Sr₂GeAs₂ in P2₁/c, monoclinic
functional: mBEEF
remark: doubtful
real refractive index (589 nm): 3.555

Pt₂BiSbAs₂ in P2₁, monoclinic
functional: MN15-L
remark: doubtful
real refractive index (589 nm): 4.859